We ran r2SCAN+rVV10 on Mg2Rh (I4/mmm, tetragonal) and found that its net magnetic moment is 0.00 μB per atom.
We ran HSE06 hybrid DFT on AsCuGeS (Pmn21, orthorhombic) and found that its net magnetic moment is 0.00 μB per atom.
We ran r2SCAN meta-GGA on NiSnP (P21/c) and found that its net magnetic moment is 0.00 μB per atom.
When LiGe3P3 (Pmc21) is calculated with r2SCAN meta-GGA, the net magnetic moment is 0.00 μB per atom.